cubic Rb₂CaZnBr₆ in Fm-3m, No. 225 / PET-MAD-S 1.6 (machine-learned potential) / bulk elastic modulus: 27 GPa
orthorhombic ordered Sn₀.₂₅Si₀.₇₅ in Cmcm, No. 63, (001) face, film thickness: 6.0 Å, termination: H / HSE06@PBE / ionization energy: 5.14 eV